compound; symmetry; case; functional; remark; result
In3Cu2Ni6Pd; P3m1; -; r²SCAN; -; D(E) averaged from about 0.4 eV below to about 0.4 eV above EF 0.767 states/eV per atom
Cu9Mn2Sb; P4/mmm; -; GGA-PBEsol; -; "D(E) averaged from about 0.4 eV below to about 0.4 eV above EF 0.531 states/eV per atom; DOS spin polarization near EF -45.03 %; largest atomic spin magnetic moment 3.649 μ_B"
Sn2VHfS8; P3m1; +1% equibiaxial strain in (0001); DFT-LDA; -; "D(E) averaged from about 0.4 eV below to about 0.4 eV above EF 0.268 states/eV per atom; DOS spin polarization near EF 73.55 %; largest atomic spin magnetic moment 1.134 μ_B"
ZrB12; Fm-3m; +2.4% (111) biaxial strain, out-of-plane dimension fixed; DFT-LDA; -; D(E) averaged from about 0.4 eV below to about 0.4 eV above EF 0.106 states/eV per atom
WVNbTaTe8; Cm; +4.5% (100) biaxial strain, out-of-plane dimension fixed; HSE; -; "D(E) averaged from about 0.4 eV below to about 0.4 eV above EF 0.259 states/eV per atom; DOS spin polarization near EF 2.86 %; largest atomic spin magnetic moment 2.071 μ_B"
Pt4ZnO8; R-3m; on the lattice of Ni4ZnO8; r²SCAN; -; D(E) averaged from about 0.4 eV below to about 0.4 eV above EF 0.484 states/eV per atom
Cr3S4; R-3; P = 4 GPa; mBEEF; -; D(E) averaged from about 0.4 eV below to about 0.4 eV above EF 0.578 states/eV per atom
Pd3AuSn2Sb6; R-3; -; AM05; -; D(E) averaged from about 0.4 eV below to about 0.4 eV above EF 0.465 states/eV per atom
Co2TiGe; Fm-3m; -; r²SCAN; -; "D(E) averaged from about 0.4 eV below to about 0.4 eV above EF 0.217 states/eV per atom; DOS spin polarization near EF 93.92 %; largest atomic spin magnetic moment 1.181 μ_B"
Ge3Pb4C5; P3m1; -; r²SCAN; -; D(E) averaged from about 0.4 eV below to about 0.4 eV above EF 0.292 states/eV per atom
Mo8W2Ta; C2/m; -; r2SCAN+rVV10; -; D(E) averaged from about 0.4 eV below to about 0.4 eV above EF 0.495 states/eV per atom
TiPbC2; P3m1; on the lattice of GePbC2; r²SCAN; -; D(E) averaged from about 0.4 eV below to about 0.4 eV above EF 0.230 states/eV per atom
Ge3Nb3N4O6; Amm2; -; r²SCAN; -; D(E) averaged from about 0.4 eV below to about 0.4 eV above EF 0.198 states/eV per atom
Ag8CuBi3; P3m1; -; optB88-vdW; doubtful; D(E) averaged from about 0.4 eV below to about 0.4 eV above EF 0.373 states/eV per atom
Sn3CuAgAu7; Imm2; under uniaxial strain of +1.2% in the [010] direction; HSE; -; D(E) averaged from about 0.4 eV below to about 0.4 eV above EF 0.267 states/eV per atom
C14H12N2Se4; P-1; -; rVV10; -; D(E) averaged from about 0.4 eV below to about 0.4 eV above EF 0.107 states/eV per atom
Li4Sc3Si4; Immm; fixed Sc3Cu4Si4 cell; r²SCAN; -; D(E) averaged from about 0.4 eV below to about 0.4 eV above EF 0.228 states/eV per atom
W3TaS7Te; P3m1; -; OFR2; -; D(E) averaged from about 0.4 eV below to about 0.4 eV above EF 0.211 states/eV per atom
Ir7Zr4Ge6; Im-3m; -; r²SCAN; -; D(E) averaged from about 0.4 eV below to about 0.4 eV above EF 0.279 states/eV per atom
Cu4CdCaO6; Pmm2; -0.5% equibiaxial strain in (001); r²SCAN; -; "D(E) averaged from about 0.4 eV below to about 0.4 eV above EF 0.284 states/eV per atom; E_strain 0.398 meV atom⁻¹; mean in-plane stress (negative in compression) -0.914 GPa"
MnPdLaGe2; I-4m2; moments aligned in the same direction; MS-PBEl; -; "D(E) averaged from about 0.4 eV below to about 0.4 eV above EF 0.395 states/eV per atom; DOS spin polarization near EF 4.44 %; largest atomic spin magnetic moment 3.731 μ_B"
CV2; Pbcn; +2% uniaxial strain along [100], other dimensions held; r²SCAN; -; "D(E) averaged from about 0.4 eV below to about 0.4 eV above EF 0.611 states/eV per atom; E_strain 5.667 meV atom⁻¹; tension-positive uniaxial stress 8.280 GPa"
Ir3Pt5Co2Si5; R3m; -; r²SCAN; -; D(E) averaged from about 0.4 eV below to about 0.4 eV above EF 0.836 states/eV per atom
Zn5NiSc6; Immm; -; SG4; -; D(E) averaged from about 0.4 eV below to about 0.4 eV above EF 0.798 states/eV per atom
CoCuO4; I41md; at 16 GPa; AM05; -; "D(E) averaged from about 0.4 eV below to about 0.4 eV above EF 0.698 states/eV per atom; DOS spin polarization near EF -10.55 %; largest atomic spin magnetic moment 0.810 μ_B"
HfZr2Ru4Ge2Si2; Immm; -; SOGGA; -; D(E) averaged from about 0.4 eV below to about 0.4 eV above EF 0.617 states/eV per atom
MnLaNP; P4/nmm; AFM, alternating (110) planes; GGA-PBEsol; -; "D(E) averaged from about 0.4 eV below to about 0.4 eV above EF 0.584 states/eV per atom; largest atomic spin magnetic moment 0.527 μ_B; energy referenced to the solution from a ferromagnetic initial guess 21.74 meV per Mn atom"
FeSi5; I4/mcm; fixed FeGa5 cell; HSE12; -; "D(E) averaged from about 0.4 eV below to about 0.4 eV above EF 0.275 states/eV per atom; DOS spin polarization near EF 35.08 %; largest atomic spin magnetic moment 3.164 μ_B"
Y6Si2PTe3; C2/m; +2% equibiaxial strain in (001); GGA-PBEsol; -; "D(E) averaged from about 0.4 eV below to about 0.4 eV above EF 0.255 states/eV per atom; E_strain 7.732 meV atom⁻¹; mean in-plane stress (negative in compression) 2.354 GPa"
TiLa3Sb5; P63/mcm; under uniaxial strain of -3% in the [11-20] direction; HSE; doubtful; D(E) averaged from about 0.4 eV below to about 0.4 eV above EF 0.248 states/eV per atom
IrLa4O7; C2/m; under uniaxial strain of -3% in the [010] direction; r²SCAN; -; "D(E) averaged from about 0.4 eV below to about 0.4 eV above EF 0.131 states/eV per atom; E_strain 11.43 meV atom⁻¹; tension-positive uniaxial stress -7.888 GPa"
Ge2SeS3; Pmc21; -; r²SCAN; -; D(E) averaged from about 0.4 eV below to about 0.4 eV above EF 0.066 states/eV per atom